First-principles data

| Compound | Symmetry | Case | Theory | Result |
|---|---|---|---|---|
| tetragonal SnSi7 | I-42m, #121 | - | PBEsol on HSE06 bands+SOC | directionally averaged electron mobility at 300 K 1337 cm²/Vs; mobility of electrons within the basal plane at T = 300 K 1330 cm²/Vs; electron mobility along the c axis at 300 K 1351 cm²/Vs; orientation-averaged mobility of holes at 300 K 1498 cm²/Vs; 300 K ab-plane hole mobility μh 1537 cm²/Vs; hole mobility parallel to c at T = 300 K 1420 cm²/Vs |
| tetragonal AgCd2AlSe4 | I-4, #82 | pressure: 2 GPa | evGW0@r2SCAN | calculated lowest direct band-gap energy E_dir 1.976 eV |